Simulation summary

According to DFT-r2SCAN, HgAl2S4 (Fd-3m, #227) (for T = 300 K) has a median phonon mean free path for heat conduction of 12 nm, a median velocity of the phonons responsible for heat conduction of 2.5 km s⁻¹ and a median relaxation time of heat-carrying phonons of 6.3 ps.